Computed values

GaGd3N (space group Pm-3m, No. 221) by r2SCAN -> shear modulus 61 GPa, Young's modulus 149 GPa
Sn15PtTe16 (space group Im-3m, No. 229) by r2SCAN+rVV10 -> volume 31 Å³ per atom
LaCCl (space group C2/m, No. 12) by r2SCAN+D4 -> formation energy -1.5 eV per atom
As4S3 (tetraarsenic trisulfide) (space group Pnma, No. 62) by HSE06+D3 -> theoretical least direct gap 2.63 eV, theoretical band gap with spin-orbit coupling 2.52 eV, density 3.92 g/cm³, energy above competing phases 36 meV/atom [observed: density 3.58 g/cm³ (dimorphite, measured density)]
Fe2CoPdPt4 (space group P4mm) by r2SCAN -> shear modulus 86 GPa, Young's modulus 228 GPa
Bi2Sr5Te2S6 (space group P-3m1, No. 164) by r2SCAN+rVV10 -> formation energy -1.8 eV per atom
bixbyite indium sesquioxide (space group Ia-3, No. 206) by an optimally tuned hybrid with spin-orbit coupling -> theoretical band gap 3.1 eV [observed: band gap 2.6 eV (cubic, indirect, forbidden)]
Ca4InN (space group Cmcm) by r2SCAN+rVV10 -> density 3.04 g/cm³, energy above competing phases 13 meV/atom, cohesive energy 3.43 eV/atom, states at Fermi level 0.35 per eV per atom
Be12Mo (space group I4/mmm, No. 139) by r2SCAN -> volume 8 Å³ per atom
Hf4InN (space group P2/m), dilute Mn solute by r2SCAN -> heat of solution of Mn 0.30 eV, heat of solution of Mn at saturation 0.57 eV, change of volume by one atom of Mn -3.5 Å³
Al23B50 (space group P-1) by r2SCAN -> density 3.09 g/cm³, energy above competing phases -21 meV/atom, cohesive energy 5.44 eV/atom, states at Fermi level 0.09 per eV per atom
Al2Sr3N4 (space group Pnna, No. 52) by r2SCAN+rVV10 -> volume 16 Å³ per atom